At the DFT (r2SCAN) level, MgIr2Zn5 (Amm2) shows a shear modulus of elasticity of 46 GPa and an elastic modulus (E) of 125 GPa.
At the DFT (r2SCAN) level, tetragonal MnCo2Ga4 (P4/mmm) shows a volume per atom of 13.3 Å³ per atom.
At the DFT (r2SCAN) level, trigonal SrGePN3 (P3121) shows a crystal density of 3.87 g/cm^3 and an atomization energy per atom of 4.67 eV per atom.
At the r2SCAN+rVV10 level, tetragonal Ag5Au3Te4 (I41) shows an enthalpy of formation of -0.05 eV per atom.
According to DFT (r2SCAN), tetragonal TiTa2FeCoGeC3 (P4mm) has a computed electronic band gap of 0.00 eV.
According to hybrid DFT (HSE06), trigonal MnFeF6 (P-3) has an enthalpy of formation of -2.70 eV per atom.
At the DFT (r2SCAN) level, the (211) surface of CoGa2 (P4/mmm) shows a surface energy of 1.45 J/m^2.
At the r2SCAN+rVV10 level, the monoclinic BiInS2 (100) surface (P21/m) shows an E_vac − E_F of 4.57 eV.